First-principles data

Within HSE06-D3(BJ)//r2SCAN+rVV10, the reaction O-H* + MoCl5 → O-MoCl4* + HCl at a full inhibitor layer of bis(dimethylamino)dimethylsilane (bound by SiMe2(NMe2)2 + H* → SiC4H12N* + C2H7N; 2.1 per nm²), less one molecule per cell, on amorphous SiO2 with 4.1×10¹⁴ OH/cm² (1.45 nm² supercell) (remark: not checked against measurements; one patch of a glass that a learned potential made; the reference layer relaxed to a lower form; the slab has a lower form) is found to have a ΔETS (vs. separated reactants) of 0.06 eV, an activation energy Ea referenced to the adsorbed state of 0.88 eV, a transition-state destabilization by the inhibitor (positive if raised), inhibited minus uninhibited surface at their respective best sites of 0.56 eV, a ΔEr for forming the adsorbed products from the non-interacting reactants of -0.51 eV and an overall reaction energy, separated reactants to separated products of -0.17 eV.